Calculations on Pca21 Al:ZrO₂ (6.25% Al on the cation sublattice, 1.56% compensating V_O on the O sublattice, dopants filling adjacent (001) cation planes in sequence) (polar–spacer layer exchange pathway, uniform ferroelectric switching in a Zr₃₀Al₂O₆₃ supercell at zero stress) with LDA (remark: the same calculation in r2SCAN+rVV10 missed its lab check; real films switch at far lower fields) yield a forward intrinsic coercive field (maximum-slope estimate from the switching path) of 7.2 MV/cm and an intrinsic coercive field from the maximum slope of the switching path, backward of 5.6 MV/cm.
With r2SCAN, we obtain for polar orthorhombic (Pca21) HfO2 with Al on 6.25% of the cation sites and Nb on 6.25% of the cation sites ((001) film at -2% biaxial strain, one quasi-random Hf28Al2Nb2O64 cell, uniform polarization reversal through the tetragonal structure) (remark: the same calculation in r2SCAN+rVV10 missed its lab check; the tetragonal structure is distorted; real films switch at far lower fields) a forward intrinsic coercive field (maximum-slope estimate from the switching path) of 15.4 MV/cm and an intrinsic coercive field from the maximum slope of the switching path, backward of 19.4 MV/cm.
Calculations on Pca2_1 ZrO₂:Ca with 3.12% Ca on the cation sublattice and 1.56% compensating plus 3.12% uncompensated V_O on the O sublattice (unstressed, one Zr₃₁CaO₆₁ SQS, uniform polarization inversion, polar → tetragonal → reversed polar) with r2SCAN (remark: the same calculation in r2SCAN+rVV10 missed its lab check; real films switch at far lower fields) yield a forward intrinsic coercive field (maximum-slope estimate from the switching path) of 6.9 MV/cm and an intrinsic coercive field from the maximum slope of the switching path, backward of 4.7 MV/cm.
With r2SCAN+rVV10, we obtain for polar orthorhombic (Pca21) ZrO2 with Zn on 3.12% of the cation sites and W on 3.12% of the cation sites (stress-free, one quasi-random Zr30ZnWO64 cell, uniform polarization reversal through the tetragonal structure) (remark: this method missed its lab check; real films switch at far lower fields) a forward intrinsic coercive field (maximum-slope estimate from the switching path) of 6.2 MV/cm and an intrinsic coercive field from the maximum slope of the switching path, backward of 9.6 MV/cm.
Calculations on polar o-HfO₂ with 6.25% of the cations replaced by Sc and 1.56% of the O sites left vacant as compensation ((111) film, +2% biaxial strain, Hf₃₀Sc₂O₆₃ SQS cell, homogeneous polarization switching via Pbcm with O crossing the cation planes) with r2SCAN (remark: the same calculation in r2SCAN+rVV10 missed its lab check; real films switch at far lower fields) yield a forward intrinsic coercive field (maximum-slope estimate from the switching path) of 19.7 MV/cm and an intrinsic coercive field from the maximum slope of the switching path, backward of 19.5 MV/cm.
Calculations on polar o-HfO₂ with 6.25% of the cations replaced by Y and 1.56% of the O sites left vacant as compensation ((111) film, 0% biaxial strain, Hf₃₀Y₂O₆₃ SQS cell, homogeneous polarization switching via Pbcm with O crossing the cation planes) with r2SCAN (remark: the same calculation in r2SCAN+rVV10 missed its lab check; real films switch at far lower fields) yield a forward intrinsic coercive field (maximum-slope estimate from the switching path) of 19.6 MV/cm and an intrinsic coercive field from the maximum slope of the switching path, backward of 19.1 MV/cm.
With r2SCAN+rVV10, we obtain for Zn/Si co-substituted wurtzite Al₀.₆₇Sc₀.₃₃N with cation-site fractions of 8.33% Zn and 8.33% Si (σ = 0, Al₂₄Sc₁₆Si₄Zn₄N₄₈ SQS (one configuration), homogeneous P reversal, wurtzite → h-BN-like → inverted wurtzite) (remark: this method missed its lab check; real films switch at far lower fields) a forward intrinsic coercive field (maximum-slope estimate from the switching path) of 13.8 MV/cm and an intrinsic coercive field from the maximum slope of the switching path, backward of 13.6 MV/cm.
With PBEsol, we obtain for silicon-doped Hf₀.₇₅Zr₀.₂₅O₂ in the polar Pca2_1 phase, Si on 3.12% of cation sites (stress-free, one SQS (Hf₂₃Zr₈SiO₆₄), homogeneous switching, polar layers become spacers and spacers become polar) (remark: the same calculation in r2SCAN+rVV10 missed its lab check; another path to the same state is lower; real films switch at far lower fields) a forward intrinsic coercive field (maximum-slope estimate from the switching path) of 13.2 MV/cm and an intrinsic coercive field from the maximum slope of the switching path, backward of 13.1 MV/cm.
Calculations on wz-AlN with Zr and compensating vacancies on 6.25% and 2.08% of the cation lattice sites, respectively ((0001) film, +1% biaxial strain, Al₄₄Zr₃N₄₈ SQS cell, homogeneous polarization switching via the h-BN-like structure) with r2SCAN (remark: the same calculation in r2SCAN+rVV10 missed its lab check; real films switch at far lower fields) yield a forward intrinsic coercive field (maximum-slope estimate from the switching path) of 27.2 MV/cm and an intrinsic coercive field from the maximum slope of the switching path, backward of 27.2 MV/cm.
With r2SCAN, we obtain for polar o-Hf₀.₇₅Zr₀.₂₅O₂ with 6.25% of the cations replaced by Sc and 1.56% of the O sites left vacant as compensation (stress-free, one SQS (Hf₂₃Zr₇Sc₂O₆₃), homogeneous switching, polar layers become spacers and spacers become polar) (remark: the same calculation in r2SCAN+rVV10 missed its lab check; another path to the same state is lower; real films switch at far lower fields) a forward intrinsic coercive field (maximum-slope estimate from the switching path) of 14.5 MV/cm and an intrinsic coercive field from the maximum slope of the switching path, backward of 13.4 MV/cm.
Calculations on polar o-Hf₀.₂₅Zr₀.₇₅O₂ with 6.25% of the cations replaced by Y and 1.56% of the O sites left vacant as compensation (stress-free, one SQS (Zr₂₃Hf₇Y₂O₆₃), homogeneous switching, polar layers become spacers and spacers become polar) with r2SCAN+rVV10 (remark: this method missed its lab check; real films switch at far lower fields) yield a forward intrinsic coercive field (maximum-slope estimate from the switching path) of 8.7 MV/cm and an intrinsic coercive field from the maximum slope of the switching path, backward of 7.1 MV/cm.
With r2SCAN+rVV10, we obtain for Mg/Si co-substituted wurtzite Al₀.₇₅Sc₀.₂₅N with cation-site fractions of 4.17% Mg and 4.17% Si (σ = 0, Al₃₂Sc₁₂Si₂Mg₂N₄₈ SQS (one configuration), homogeneous P reversal, wurtzite → h-BN-like → inverted wurtzite) (remark: this method missed its lab check; real films switch at far lower fields) a forward intrinsic coercive field (maximum-slope estimate from the switching path) of 17.3 MV/cm and an intrinsic coercive field from the maximum slope of the switching path, backward of 16.8 MV/cm.